## LaPdGeN (space group P4/nmm)
DFT-LDA results
density of states within about 0.2 eV of the Fermi level: 0.405 states/eV per atom

## Cs2CaCl2I2 (space group I4/mmm)
r2SCAN+D4 results
volume: 40.6 Å³ per atom

## Ca6PdAu5 (010) (space group Cmmm), film 15.1 angstroms in thickness
GGA-PBEsol results
density of states within about 0.2 eV of the Fermi level: 0.628 states/eV per atom

## niobium digermanide (space group P3212), Zn_Ge, 1 out of 18
r²SCAN results
lattice constant a: 4.970 Å
lattice constant c: 6.791 Å
mean distance from the doped site to its 10 nearest neighbours: 2.786 Å
change in volume per atom: -0.151 %

## Ga4BAs3Sb2 (space group R3m), neutral As vacancy (site 1 of 3), 40-atom cell, from the pure elements
DFT-LDA results
remark: doubtful: it includes the strain energy of another functional's geometry
defect formation energy: 2.20 eV

## Pt3Ni7 (110) (space group C2/m), film 14.0 angstroms in thickness
r²SCAN results
net moment: 0.72 μB per atom

## Ti3Ir2NiIn2Al (space group Amm2)
r²SCAN results
volume: 15.9 Å³ per atom

## FeAuSb4 (space group P21/c)
GGA-PBEsol results
density of states within about 0.4 eV of the Fermi level: 0.610 states/eV per atom
shear modulus (Hill average): 36.70 GPa
Young's modulus (Hill average): 97.39 GPa
Poisson's ratio (Hill average): 0.327
longitudinal speed of sound in a polycrystal: 3.913 km/s
transverse speed of sound in a polycrystal: 1.984 km/s

## LuFe4Cu3O12 (space group Im-3), neutral Fe vacancy, 40-atom cell
HSE results
remark: doubtful
net spin moment of the cell: 20.25 μB
largest spin moment on one atom: 4.056 μB

## BaSrCoWO6 (space group F-43m)
PBEsol+DMFT results
remark: not the ground state
largest lasting moment of a d shell in the paramagnet: 2.840 μB
largest instantaneous moment of a d shell: 2.877 μB

## Cs2HgClBr3 (space group Immm)
r2SCAN+SOC results
remark: doubtful: it includes the strain energy of another functional's geometry
energy of formation: -1.58 eV per atom

## SrLaRu2Ge2 (space group P4mm), Ba substituting for La, 1 in 4
r²SCAN results
substitution energy: 0.68 eV

## Nb3N2 (10-11) (space group R-3c), film 8.7 angstroms in thickness
LDA (VWN) results
remark: doubtful: it includes the strain energy of another functional's geometry
surface energy: 2.83 J/m²

## Mg2RuCoSb2 (space group C2/c), Cu_Co, 1 out of 4
BEEF-vdW results
remark: doubtful: it includes the strain energy of another functional's geometry
substitution energy: 0.27 eV

## Ni3InC (space group R-3m), Cl_C, 1 out of 7
PET-OMat-S (machine-learned potential) results
substitution energy: 1.00 eV

## SrCO3 (space group Ama2), B substituting for C, 1 in 6
r²SCAN results
lattice constant a: 8.888 Å
lattice constant b: 6.784 Å
lattice constant c: 4.675 Å
mean distance from the doped site to its 3 nearest neighbours: 1.356 Å
change in volume per atom: 0.467 %